Q: What does PET-OMat-S (machine-learned potential) give for InGaNAs (No. 156)?
A: The Hill-averaged shear modulus G_H is 26.63 GPa, the Hill-averaged Young's modulus is 71.16 GPa, the C11 is 100.4 GPa, the C12 is 57.36 GPa, the C13 is 46.23 GPa and the C33 is 158.2 GPa.

Q: What does EAM (force field) give for PtCu2Al (No. 10) (remark: doubtful: it relaxed to a cell whose proportions differ from the given one's by over 8%)?
A: The Hill-averaged shear modulus G_H is 35.02 GPa, the Hill-averaged Young's modulus is 96.16 GPa, the Voigt-Reuss-Hill Poisson ratio ν_VRH is 0.373, the longitudinal acoustic velocity (polycrystalline average) is 3.952 km s⁻¹, the polycrystalline transverse sound velocity is 1.779 km s⁻¹ and the θ_D from the mean sound velocity is 253.4 K.

Q: What does rigid-ion Morse (force field) give for ZrGeO4 (zirconium orthogermanate) (No. 31)?
A: The Hill-averaged shear modulus G_H is 120.7 GPa, the Hill-averaged Young's modulus is 315.2 GPa, the Voigt-Reuss-Hill Poisson ratio ν_VRH is 0.305, the longitudinal acoustic velocity (polycrystalline average) is 8.699 km s⁻¹, the polycrystalline transverse sound velocity is 4.606 km s⁻¹ and the θ_D from the mean sound velocity is 687.5 K.

Task: estimate the CHGNet 0.3.0 (machine-learned potential) result for MgMnOS (No. 8).
Answer: Hill-averaged shear modulus G_H 33.01 GPa, Hill-averaged Young's modulus 88.02 GPa, Voigt-Reuss-Hill Poisson ratio ν_VRH 0.333, longitudinal acoustic velocity (polycrystalline average) 5.978 km s⁻¹, polycrystalline transverse sound velocity 2.991 km s⁻¹ and θ_D from the mean sound velocity 411.4 K

Task: estimate the MACE-MPA-0 (machine-learned potential) result for Sr3HfSn2O9 (P4/mmm).
Answer: Hill-averaged shear modulus G_H 89.42 GPa, Hill-averaged Young's modulus 222.9 GPa, C11 291.6 GPa, C12 72.28 GPa, C13 74.58 GPa and C33 292.6 GPa

Task: estimate the EAM (force field) result for MoAg (Pmma).
Answer: Hill-averaged shear modulus G_H 35.73 GPa, Hill-averaged Young's modulus 98.59 GPa, Voigt-Reuss-Hill Poisson ratio ν_VRH 0.380, longitudinal acoustic velocity (polycrystalline average) 4.352 km s⁻¹, polycrystalline transverse sound velocity 1.917 km s⁻¹ and θ_D from the mean sound velocity 248.6 K

Task: estimate the DFT (r2SCAN) result for α-aluminium trifluoride (No. 167).
Answer: Hill-averaged shear modulus G_H 70.56 GPa, Hill-averaged Young's modulus 141.6 GPa, C11 122.9 GPa, C12 -43.58 GPa and C13 36.76 GPa

Q: What does MACE-MPA-0 (machine-learned potential) give for Fe4Co4CN (P4/mmm)?
A: The Hill-averaged shear modulus G_H is 100.0 GPa, the Hill-averaged Young's modulus is 258.4 GPa, the C11 is 370.6 GPa, the C12 is 135.7 GPa, the C13 is 130.4 GPa and the C33 is 329.4 GPa.